Simulation summary

formula  system  theory  surface energy γ [J/m2]
alpha-La2S3  (100) slab  r2SCAN  0.49